Calculated properties

We ran HSE06 hybrid DFT on a neutral Ge-on-Si antisite defect (next to 4 Sn) in ordered Sn0.5Ge0.1Si0.4 in #8 (relative to the pure elements, supercell of 30 atoms) (remark: doubtful: it includes the strain energy of another functional's geometry) and found that its formation energy is -0.22 eV.
We ran PET-MAD-S 1.6+D3(BJ) (machine-learned potential) on Sb4STe5 in C2/m (remark: without LO-TO splitting) and found that its ω_max(Γ) is 185 cm-1.
When W substituting for Cr in potassium bichromate (K2Cr2O7) in #15 (site fraction 1/8) is calculated with r2SCANh, the calculated maximum gap around the Fermi energy is 3.937 eV and the calculated E_LUMO − E_HOMO is 3.937 eV.
We ran AM05 on a neutral C interstitial defect in Pd5ScTe in #123 (relative to the pure elements, supercell of 28 atoms) (remark: doubtful: it includes the strain energy of another functional's geometry) and found that its formation energy is 2.78 eV.
We ran DFT (PBEsol) on Ba2AgIn7 in P-4m2 and found that its N(E) within ~0.4 eV of EF is 0.376 states/eV per atom.
When the neutral Mo vacancy (site 2 of 4) in Mo7W5 in #10 (cell size N_atoms = 24) is calculated with HSE06 hybrid DFT, the N(E) within ~0.4 eV of EF is 0.432 states/eV per atom.
We ran r2SCAN meta-GGA on PdPtNi2SiGe in P21/m and found that its ΔEf is -0.54 eV per atom.
When Pd substituting for Ru (next to 3 Al, 1 Co, 7 Cu and 3 Ru) in AlCu4CoRu2 in #160 (site fraction 1/8) is calculated with r2SCAN+rVV10, the N(E) within ~0.4 eV of EF is 0.497 states/eV per atom, the spin polarisation near the Fermi level is -10.69 %, the net spin magnetization integrated over the cell is 12.95 Bohr magnetons and the largest local magnetic moment (spin contribution) is 2.105 Bohr magnetons.
We ran HSE06 hybrid DFT on a (0001)-oriented surface of Au2Pt7 in #162 (13.7 Å thick film) and found that its work function φ is 5.86 eV.
We ran MACE-MPA-0 (machine-learned potential) on Ag substituting for Cu (site 2 of 2) in CuTa2O6 in Immm (1 in 4) and found that its substitution energy is 0.98 eV.
We ran r2SCAN+rVV10 on Cr substituting for Mn in potassium manganese chloride (KMnCl3) in #2 (site fraction 1/6) and found that its calculated maximum gap around the Fermi energy is 1.799 eV and its calculated E_LUMO − E_HOMO is 1.799 eV.
We ran r2SCAN meta-GGA on a (101)-oriented surface of MoW2 in #139 (11.9 Å thick film) and found that its surface energy γ is 3.88 J m-2.
We ran HSE06 hybrid DFT on a (110)-oriented surface of ordered Hf0.5Ti1.5Pd in #99 (4.4 Å thick film) and found that its N(E) within ~0.2 eV of EF is 0.781 states/eV per atom.
We ran HSE12s on a (100)-oriented surface of TaWAs3 in #12 (22.1 Å thick film) (remark: doubtful: it includes the strain energy of another functional's geometry) and found that its surface energy γ is 0.74 J m-2.
We ran SOGGA11 on the neutral Ag vacancy (site 3 of 3) in Ag5Sc4Mg in #123 (cell size N_atoms = 40) and found that its N(E) within ~0.4 eV of EF is 0.822 states/eV per atom.
When a (11-20)-oriented surface of AgAu in #187 (4.3 Å thick film) is calculated with DFT (PBEsol), the surface energy γ is 1.19 J m-2.